Calculated properties

[vdW-DF-C09] CdZn2O3 [Cc], S substituting for O (site 1 of 3), 1 in 18: calculated maximum gap around the Fermi energy = 0.248 eV, calculated energy of the lowest unoccupied state relative to the highest occupied state = 0.248 eV
[PBEsol] yttrium zirconium phosphide (Y2ZrP3) [I4/mmm]: bulk modulus K = 108 GPa
[r2SCAN+rVV10] CaF2 [Fm-3m]: 50th-percentile optical transition energy = 13.02 eV
[PET-OMat-S (machine-learned potential)] hafnium zirconium molybdenum nitride (HfZrMoN3) [P6_3mc], neutral nitrogen vacancy (VN) (next to 3 Hf and 3 Zr), 48-atom cell, from the pure elements: E_form = 3.24 eV
[mBEEF] Ti6Ir7Al16 [Fm-3m], Pd substituting for Ir (site 1 of 2), 1 in 7 (remark: doubtful: it includes the strain energy of another functional's geometry): substitution energy E_sub = 0.04 eV
[rVV10] vanadium cadmium chloride (V2CdCl6) [C2/m], 2D form, 2 layers (remark: not the ground state): maximum spin magnetic moment on a single atom = 2.570 μB
[r2SCAN+SOC] titanium tungsten silicide (TiWSi) [Pnma], (100) face, 10.0 Å film: work function = 3.28 eV
[HISS] HgZn2SSe2 [Imm2], (010) surface, 6.1 Å film: calculated min. direct gap = 2.401 eV
[PBEsol] SnGe4S2Se3 [R3m], neutral germanium vacancy (VGe) (site 1 of 4), 40-atom cell, from the pure elements: E_form = 0.38 eV
[PBEsol] intermetallic Fe2Co5 [C2/m]: cell volume per atom = 10.5 Å³/atom
[PBEsol] Ga2SeS4 [I4/m]: cell volume per atom = 21.2 Å³/atom
[rVV10] calcium cadmium iodide (CaCdI4) [C2/m] (remark: without LO-TO splitting): highest phonon wavenumber at q = 0 (without LO–TO splitting) = 197 cm-1
[PBEsol] Y2RuCo [P4/mmm]: density of states within about 0.4 eV of the Fermi energy = 0.826 states/eV per atom
[SevenNet-l3i5 (machine-learned potential)] strontium copper antimonide (SrCuSb) [P4/nmm]: cell volume per atom = 26.3 Å³/atom
[HSE06] In2NP [P3m1], substitutional tellurium impurity at the phosphorus site (TeP) (site 1 of 2), 1 in 8 (remark: doubtful: it includes the strain energy of another functional's geometry): substitution energy E_sub = 0.44 eV
[rev-vdW-DF2] BiSbS3 [C2/m]: average distance d_avg from Bi to the 5 nearest atoms = 2.805 Å